[r2SCAN+rVV10] stannite Cu2ZnSiTe4, (103) surface: surface energy = 0.58 J/m2
[r2SCAN+rVV10] In1 K1 Te2 (No. 140), (211) surface: surface energy = 0.37 J/m2
[r2SCAN] Ga5 Mn2 (No. 127), (110) surface: surface energy = 1.08 J/m2
[r2SCAN] As1 La1 Te1 (No. 62), (210) surface: surface energy = 0.68 J/m2
[r2SCAN] Zr8Bi (Cmcm), (001) surface: surface energy = 1.40 J/m2
[r2SCAN+rVV10] defect chalcopyrite HgGa2S4 (I-4), (102) surface: surface energy = 0.66 J/m2
[r2SCAN] ScMgNb (P4/nmm), (001) surface: surface energy = 0.84 J/m2
[r2SCAN] Co1 Mo1 Ti4 (No. 38), (102) surface: surface energy = 2.18 J/m2
[r2SCAN] Ti2V3C4 (C2/m), (40-1) surface: surface energy = 2.14 J/m2
[r2SCAN] B2 Mn5 Si1 (No. 140), (112) surface: surface energy = 2.24 J/m2
[r2SCAN] Pt12 Si5 (No. 87), (112) surface: surface energy = 1.41 J/m2
[r2SCAN] Hf3TaGa2 (Fmm2), (113) surface: surface energy = 2.17 J/m2
[r2SCAN+U] F4 Ni1 Sr1 (No. 36), (081) surface: surface energy = 0.64 J/m2
[r2SCAN] Fe1 Mo5 Ta6 (No. 71), (123) surface: surface energy = 2.85 J/m2
[r2SCAN] Hg1 Na1 Sb1 (No. 186), (11-20) surface: surface energy = 0.39 J/m2
[r2SCAN] Au2 In1 Rh1 (No. 123), (111) surface: surface energy = 1.08 J/m2
[r2SCAN+rVV10] S1 Se4 Zn5 (No. 160), (11-20) surface: surface energy = 0.56 J/m2
[r2SCAN] C4 Co1 Sc3 (No. 71), (001) surface: surface energy = 1.96 J/m2
[r2SCAN] Cu1 Sc2 Si2 (No. 127), (310) surface: surface energy = 1.55 J/m2
[r2SCAN] Ca3 P2 (No. 164), (01-11) surface: surface energy = 0.60 J/m2
[r2SCAN] rock-salt GaN (No. 225), (210) surface: surface energy = 1.36 J/m2
[r2SCAN] Ba1 Cu1 Gd1 Te3 (No. 63), (011) surface: surface energy = 0.37 J/m2
[PBEsol] CaAu2Cd5 (Immm), (112) surface (remark: perhaps lowered by a distortion): surface energy = 0.74 J/m2
[r2SCAN] Mn1 Ni2 (No. 65), (001) surface: surface energy = 2.30 J/m2